| compound | space group | theory | calculated minimum direct energy gap [eV] |
|---|---|---|---|
| Rb2PbO3 | Pnma | DFT-HSE06 | 2.73 |